formula	system	theory	remark	log10 of the rate of crossing the barrier in s⁻¹ (from the gas at 1 Torr, per free site, 400 °C)	log10 of the rate of crossing the barrier in s⁻¹ (from the gas at 1 Torr, per free site, 600 °C)	log10 of the rate of crossing the barrier in s⁻¹ (from the gas at 1 Torr, per free site, 800 °C)	log10 of the rate of crossing the barrier in s⁻¹ (from the gas at 1 Torr, per free site, 1000 °C)	log10 of the rate constant of crossing the barrier in s⁻¹ (from the adsorbed state, 400 °C)	log10 of the rate constant of crossing the barrier in s⁻¹ (from the adsorbed state, 600 °C)
otherwise H-terminated Si(001)-(2×1) with rebonded SB steps	reaction Si3H8(g) → SiH(SiH3)2* + H* (dissociative adsorption) at the two atoms of the upper terrace's last dimer (bare Si and bare Si), 4.73 nm² surface cell	transition-state theory on HSE06-D3(BJ)//r2SCAN+rVV10 with a CCSD(T) cluster correction	r2SCAN+rVV10 missed its lab check on barriers	0.9	0.9	0.9	1.0	9.6	10.2